Computed values

bare Ti(0001), ordered monolayer of the amine C18H39N (R-NH2 → RNH2*, R = octadecyl), 4.49 molecules per nm², 1 per cell
functional: rev-vdW-DF2
remark: this kind of calculation missed its lab check; r2SCAN+rVV10's magnetism here may be an artefact; such changes were mostly too negative; without spin, though the layer may be magnetic
change in work function on coating: -2.70 eV

bare GaN(10-10), ordered monolayer of the amine C6H7N (R-NH2 → RNH2*, R = phenyl), 4.06 molecules per nm², 2 per cell
functional: r2SCAN+rVV10 on rev-vdW-DF2 geometries
remark: this kind of calculation missed its lab check; such changes were mostly too negative; protons moved, so the layer isn't quite the equation's product
change in work function on coating (the step in the vacuum level, with no band bending): -0.72 eV

clean gold (111) surface, ordered monolayer of the sulfonic acid C4H10O3S (R-SO3H → RSO3* + ½ H2, R = butyl), 3.43 × 10¹⁴ molecules/cm², 1 per cell
functional: optB88-vdW on rev-vdW-DF2 geometries
remark: this kind of calculation missed its lab check; such changes were mostly too negative; noisy by about 0.05 eV; without the herringbone reconstruction
change in work function on coating: 0.80 eV

bare tetragonal SrTiO3(001), SrO-ended, ordered monolayer of the alcohol C10H5F17O (R-OH → RO* + H*, R = 1H,1H,2H,2H-perfluorodecyl, H* on a surface anion), 3.3 × 10¹⁴ molecules/cm², 1 per cell
functional: BEEF-vdW on rev-vdW-DF2 geometries
remark: this kind of calculation missed its lab check; such changes were mostly too negative
change in work function on coating (the step in the vacuum level, with no band bending): 2.43 eV

clean rhodium (111) surface, ordered monolayer of the phosphonic acid C12H27O3P (R-PO(OH)2 → RPO3* + H2, R = dodecyl), 4.6 × 10¹⁴ molecules/cm², 2 per cell
functional: optB88-vdW on rev-vdW-DF2 geometries
remark: this kind of calculation missed its lab check; such changes were mostly too negative; noisy by about 0.05 eV
change in work function on coating: -1.07 eV

clean tungsten (110) surface, ordered monolayer of the carboxylic acid C7HF5O2 (R-COOH → RCOO* + ½ H2, R = pentafluorophenyl), 3.54 × 10¹⁴ molecules/cm², 2 per cell
functional: optB88-vdW on rev-vdW-DF2 geometries
remark: this kind of calculation missed its lab check; such changes were mostly too negative; noisy by about 0.05 eV; a carboxylate has bent over, and binds through its carbon too
change in work function on coating: 0.00 eV

bare Ir(111), ordered monolayer of the thiol C7H8S (R-SH → RS* + ½ H2, R = benzyl), 5.24 molecules per nm², 2 per cell
functional: r2SCAN+rVV10 on rev-vdW-DF2 geometries
remark: this kind of calculation missed its lab check; such changes were mostly too negative
change in work function on coating: -2.09 eV

clean platinum (111) surface, ordered monolayer of the thiol C12H23F3S (R-SH → RS* + ½ H2, R = 12,12,12-trifluorododecyl), 3.75 × 10¹⁴ molecules/cm², 1 per cell
functional: r2SCAN+rVV10 on rev-vdW-DF2 geometries
remark: this kind of calculation missed its lab check; such changes were mostly too negative
change in work function on coating: -1.00 eV

bare Ta(110), ordered monolayer of the phosphonic acid C6H7O3P (R-PO(OH)2 → RPO3H* + ½ H2, R = phenyl), 4.35 molecules per nm², 2 per cell
functional: BEEF-vdW on rev-vdW-DF2 geometries
remark: this kind of calculation missed its lab check; such changes were mostly too negative; a ring has leant over, and binds through its carbons; a proton has passed between the heads, so the equation gives their average form
change in work function on coating: -1.12 eV

bare WC(0001), ending in W, ordered monolayer of the phosphonic acid C10H6F17O3P (R-PO(OH)2 → RPO3H* + ½ H2, R = 1H,1H,2H,2H-perfluorodecyl), 2.73 × 10¹⁴ molecules/cm², 1 per cell
functional: rev-vdW-DF2
remark: this kind of calculation missed its lab check; such changes were mostly too negative
change in work function on coating: -0.55 eV

bare β-Ga2O3(010), ordered monolayer of the phosphonic acid C12H27O3P (R-PO(OH)2 → RPO3H* + H*, R = dodecyl, H* on a surface anion), 4.37 molecules per nm², 3 per cell
functional: r2SCAN+rVV10 on rev-vdW-DF2 geometries
remark: this kind of calculation missed its lab check; such changes were mostly too negative; protons moved, so the layer isn't quite the equation's product
change in work function on coating (the step in the vacuum level, with no band bending): -0.86 eV

bare Nb(110), ordered monolayer of the thiol C4H10S (R-SH → RS* + ½ H2, R = butyl), 4.34 molecules per nm², 1 per cell
functional: BEEF-vdW on rev-vdW-DF2 geometries
remark: this kind of calculation missed its lab check; such changes were mostly too negative
change in work function on coating: -2.01 eV

OH-saturated 4H-SiC(0001), each outermost Si carrying one OH, ordered monolayer of the silanetriol C6H3F5O3Si (O-H* + R-Si(OH)3 → O-Si(OH)2R* + H2O, R = pentafluorophenyl), 4.07 × 10¹⁴ molecules/cm², 2 per cell
functional: rev-vdW-DF2
remark: this kind of calculation missed its lab check; on the hexagonally stacked one of this polytype's two terraces; such changes were mostly too negative; the silanes aren't cross-linked; the uncoated slab has two close forms, which differ in work function
change in work function on coating (the step in the vacuum level, with no band bending): 0.51 eV

Si(111), with one OH on each top Si atom, ordered monolayer of the aminosilane C16H37NSi (O-H* + R-SiMe2(NMe2) → O-SiMe2R* + HNMe2, R = dodecyl), 3.13 × 10¹⁴ molecules/cm², 2 per cell
functional: optB88-vdW on rev-vdW-DF2 geometries
remark: this kind of calculation missed its lab check; such changes were mostly too negative; includes a rearrangement of the surface
change in work function on coating (the step in the vacuum level, with no band bending): -0.34 eV

bare ZrN(100) surface, ordered monolayer of the phosphonic acid C18H39O3P (R-PO(OH)2 → RPO3H* + ½ H2, R = octadecyl), 3.18 × 10¹⁴ molecules/cm², 1 per cell
functional: BEEF-vdW on rev-vdW-DF2 geometries
remark: this kind of calculation missed its lab check; such changes were mostly too negative
change in work function on coating: 0.22 eV

clean ruthenium (0001) surface, ordered monolayer of the phosphonic acid C6H6F9O3P (R-PO(OH)2 → RPO3H* + ½ H2, R = 1H,1H,2H,2H-perfluorohexyl), 2.27 × 10¹⁴ molecules/cm², 1 per cell
functional: optB88-vdW on rev-vdW-DF2 geometries
remark: this kind of calculation missed its lab check; such changes were mostly too negative; noisy by about 0.05 eV
change in work function on coating: -1.70 eV

bare anatase TiO2(101), ordered monolayer of the carboxylic acid C12H25NO2 (R-COOH → RCOO* + H*, R = 11-aminoundecyl, H* on a surface anion), 2.58 molecules per nm², 1 per cell
functional: optB88-vdW on rev-vdW-DF2 geometries
remark: this kind of calculation missed its lab check; such changes were mostly too negative
change in work function on coating (the step in the vacuum level, with no band bending): -1.32 eV

clean α-Al2O3(0001) surface, ordered monolayer of the carboxylic acid C12H25NO2 (R-COOH → RCOO* + H*, R = 11-aminoundecyl, H* on a surface anion), 5.11 × 10¹⁴ molecules/cm², 1 per cell
functional: optB88-vdW on rev-vdW-DF2 geometries
remark: this kind of calculation missed its lab check; such changes were mostly too negative
change in work function on coating (the step in the vacuum level, with no band bending): -0.53 eV

clean rutile SnO2(110) slab, ordered monolayer of the carboxylic acid C5H10O2 (R-COOH → RCOO* + H*, R = butyl, H* on a surface anion), 4.66 × 10¹⁴ molecules/cm², 2 per cell
functional: optB88-vdW on rev-vdW-DF2 geometries
remark: this kind of calculation missed its lab check; sensitive to the slab's thickness; such changes were mostly too negative; not every molecule is bonded to the surface; protons moved, so the layer isn't quite the equation's product
change in work function on coating (the step in the vacuum level, with no band bending): -2.12 eV

bare Re(0001), ordered monolayer of the amine C18H39N (R-NH2 → RNH2*, R = octadecyl), 5.08 molecules per nm², 1 per cell
functional: optB88-vdW on rev-vdW-DF2 geometries
remark: this kind of calculation missed its lab check; such changes were mostly too negative; noisy by about 0.05 eV
change in work function on coating: -3.08 eV

bare TiN(100) surface, ordered monolayer of the alkyne C8H6 (R-C≡CH → RCC* + ½ H2, R = phenyl), 4.48 × 10¹⁴ molecules/cm², 2 per cell
functional: r2SCAN+rVV10 on rev-vdW-DF2 geometries
remark: this kind of calculation missed its lab check; such changes were mostly too negative
change in work function on coating: 1.05 eV

clean aluminum (111) surface, ordered monolayer of the phosphonic acid C12H24F3O3P (R-PO(OH)2 → RPO3H* + ½ H2, R = 12,12,12-trifluorododecyl), 4.15 × 10¹⁴ molecules/cm², 2 per cell
functional: optB88-vdW on rev-vdW-DF2 geometries
remark: this kind of calculation missed its lab check; such changes were mostly too negative; noisy by about 0.05 eV; a thicker slab binds a little more weakly
change in work function on coating: -0.24 eV

bare NiAl(110), ordered monolayer of the phosphonic acid C10H6F17O3P (R-PO(OH)2 → RPO3* + H2, R = 1H,1H,2H,2H-perfluorodecyl), 2.47 molecules per nm², 2 per cell
functional: BEEF-vdW on rev-vdW-DF2 geometries
remark: this kind of calculation missed its lab check; such changes were mostly too negative
change in work function on coating: -0.10 eV

bare AlN(10-10) surface, ordered monolayer of the sulfonic acid C8H18O3S (R-SO3H → RSO3* + H*, R = octyl, H* on a surface anion), 3.24 × 10¹⁴ molecules/cm², 1 per cell
functional: rev-vdW-DF2
remark: this kind of calculation missed its lab check; such changes were mostly too negative
change in work function on coating (the step in the vacuum level, with no band bending): -0.75 eV